Formula, System, Method, Remark, Segregation energy from a substitutional site in bulk WSi2 (negative if bound) [eV]
S on the W site at the (103)[010] symmetric tilt grain boundary in C11b WSi2, "solute on the W site 2.0 Å away from the interface plane, boundary area of 1.00 nm² per solute atom", r²SCAN, not checked against measurements, -1.28